DFT results

Crystal  Space group  Functional  Result
ordered Ba₀.₂₅Sr₀.₅Ca₀.₂₅Te  P2/m, monoclinic  r2SCAN+rVV10  average on-site IFC (Ba) 77 N/m; average on-site IFC (Sr) 63 N/m; average on-site IFC (Ca) 44 N/m; average on-site IFC (Te) 64 N/m
MgZnNiF6  P-31c  r2SCAN+U  average on-site IFC (Mg) 203 N/m; average on-site IFC (Zn) 188 N/m; average on-site IFC (Ni) 204 N/m; average on-site IFC (F) 122 N/m
Fe₂(C₂O₄)(HPO₄)₂·2H₂O  P1̄, triclinic  r2SCAN+U+rVV10  average on-site IFC (Fe) 286 N/m; average on-site IFC (H) 243 N/m; average on-site IFC (C) 898 N/m; average on-site IFC (P) 1015 N/m; average on-site IFC (O) 431 N/m
FeTaSi  Pnma, orthorhombic  DFT-r2SCAN  average on-site IFC (Ta) 221 N/m; average on-site IFC (Fe) 180 N/m; average on-site IFC (Si) 247 N/m
ordered Sr₀.₅Ca₀.₅Al₂O₄  Imm2, orthorhombic  DFT-r2SCAN  average on-site IFC (Sr) 71 N/m; average on-site IFC (Ca) 125 N/m; average on-site IFC (Al) 479 N/m; average on-site IFC (O) 275 N/m
TaBaO₃  Pm3̄m, cubic  DFT-r2SCAN  average on-site IFC (Ba) 101 N/m; average on-site IFC (Ta) 408 N/m; average on-site IFC (O) 179 N/m
Bi2NiInO6  Pc  r2SCAN+U  average on-site IFC (Bi) 202 N/m; average on-site IFC (Ni) 172 N/m; average on-site IFC (In) 244 N/m; average on-site IFC (O) 135 N/m
Pr₄K₅Si₄O₁₆F  I4̄, tetragonal  DFT-r2SCAN  average on-site IFC (K) 62 N/m; average on-site IFC (Pr) 210 N/m; average on-site IFC (Si) 737 N/m; average on-site IFC (O) 258 N/m; average on-site IFC (F) 56 N/m
NiScSi  Pnma, orthorhombic  DFT-r2SCAN  average on-site IFC (Sc) 130 N/m; average on-site IFC (Ni) 118 N/m; average on-site IFC (Si) 163 N/m
ErBa₂SbO₆  Fm3̄m, cubic  DFT-r2SCAN  average on-site IFC (Ba) 94 N/m; average on-site IFC (Er) 277 N/m; average on-site IFC (Sb) 586 N/m; average on-site IFC (O) 180 N/m
SrCaAuBi  F-43m  r2SCAN+rVV10  average on-site IFC (Sr) 67 N/m; average on-site IFC (Ca) 46 N/m; average on-site IFC (Au) 13 N/m; average on-site IFC (Bi) 73 N/m
ScLu₁₅O₂₄  C2, monoclinic  DFT-r2SCAN  average on-site IFC (Lu) 262 N/m; average on-site IFC (Sc) 229 N/m; average on-site IFC (O) 183 N/m
CrSb2  Pnnm  DFT-r2SCAN  average on-site IFC (Cr) 138 N/m; average on-site IFC (Sb) 116 N/m
SnCoS  P2₁/c, monoclinic  DFT-r2SCAN  average on-site IFC (Co) 216 N/m; average on-site IFC (Sn) 140 N/m; average on-site IFC (S) 191 N/m
β-titanium hydrogen phosphate  -  r2SCAN+rVV10  average on-site IFC (Ti) 402 N/m; average on-site IFC (H) 258 N/m; average on-site IFC (P) 1013 N/m; average on-site IFC (O) 400 N/m
Sb₄Se₃  R3̄m, rhombohedral  r2SCAN+rVV10  average on-site IFC (Sb) 88 N/m; average on-site IFC (Se) 62 N/m